DFT results

PBEsol on HSE06 geometries predicts that a Ga vacancy (charge +2; spin moment 1 μB; 3.4 Å into the GaN from the interface at the Ga face (0001) of GaN; nearest its centre are N at 0.7 Å, N at 1.7 Å and N at 1.8 Å) in a stack of Al2O3 on GaN(0001) (remark: atoms' shifts narrowly missed their lab check; one small model of the interface; the glass has partly ordered; includes a wider rearrangement of the stack; atoms move off their sites) has an initial-state Ga 2p binding-energy shift caused by the defect (one atom 3.3 Å from the defect's centre) of 0.41 eV, an initial-state N 1s binding-energy shift caused by the defect (one atom 3.3 Å from the defect's centre) of 0.08 eV and an initial-state Ga 2p binding-energy shift caused by the defect (one atom 3.4 Å from the defect's centre) of 0.61 eV.